DFT results

cubic yttrium sesquioxide (space group Ia3̄), N on the O site (N_O), charge 0, spin 1/2, about C1 symmetry, nucleus: Y with 5 O at 2.24 to 2.35 Å and 1 N at 2.32 Å, 2.32 Å from the atom with the most spin
functional: HSE06 hybrid DFT
remark: the isotropic part lacks core polarization
⁸⁹Y hyperfine A-tensor eigenvalue of smallest magnitude: 5.78 MHz
intermediate-magnitude principal value of the ⁸⁹Y hyperfine tensor: 6.92 MHz
largest-magnitude principal value of the ⁸⁹Y hyperfine tensor: 7.03 MHz